Calculated properties

DFT-PBEsol predicts that HfVW2O10 in No. 8 (remark: doubtful: the cell and its end members may not have kept one structure) has an alloy formation enthalpy from the Cm parent compounds VWO5 and HfWO5 of -0.892 meV per atom.